MnCoRhGe in F-43m by DFT (r2SCAN) → Mn phonon band center 231 1/cm, Co phonon band center 190 1/cm, Rh phonon band center 166 1/cm, Ge phonon band center 179 1/cm